According to r2SCAN molecular dynamics, one impact of a neutral 14.3 eV Xe atom on bare Pt(111) (incident at 45° from the normal, on a line that passes 1.72 Å from Pt at the top and 1.99 Å from Pt at the top, slab at 0 K, depths below the host's highest atom, negative above it) (remark: one trajectory, not a mean) has a depth of the impinging particle after 80.5 fs of simulation time of -1.87 Å, a depth of the impinging particle after 90.9 fs of simulation time of -1.74 Å, a depth of the impinging particle after 127.8 fs of simulation time of -1.84 Å, a depth of the impinging particle after 164.5 fs of simulation time of -2.54 Å, a depth of the impinging particle after 218 fs of simulation time of -3.68 Å and a depth of the impinging particle after 253.7 fs of simulation time of -4.44 Å.
At the HSE06 on r2SCAN geometries level, the antiphase boundary on (110) in ZnSe (space group F-43m) (after sliding sideways from the ideal structure) (remark: not checked against measurements) shows a planar fault energy of 1985 mJ/m².
At the ωB97X-D3(BJ) level, gaseous CrBr4⁻ (quartet, anion of: chromium tetrabromide) shows a charge on the Cr atom from Hirshfeld population analysis (HPA) of 0.35 e, a lowest Br Hirshfeld atomic charge of -0.36 e, a most positive stockholder (Hirshfeld) charge of any Br atom of -0.32 e, a Hirshfeld spin density on Cr of 2.84, a lowest Hirshfeld spin population among the bromine atoms of 0.02 and a max. Hirshfeld spin on any one Br atom of 0.06.
At the LAK level, a Ti vacancy in a stack of monoclinic ZrO2(010) between TiN(001) electrodes (in the electrode's outer plane at interface 1, at a site bonded to 5 N + 1 O, 9.2×10¹³ per cm²) (remark: one site in one model; includes a wider rearrangement of the stack; not checked against measurements) shows a formation energy at the electrode's Fermi level (against hcp Ti) of 3.15 eV.